At the DFT (r2SCAN) level, Cs$_3$PO$_4$ (cesium phosphate) in Pnma shows a formation energy of -2.35 eV/atom. In the lab, Cs3PO4 (Pnma) shows a formation enthalpy of -1909 kJ/mol (298 K).